According to r²SCAN+U+rVV10, Cl7Mo3Se (P3m1) has a ρ of 3.77 g/cm3.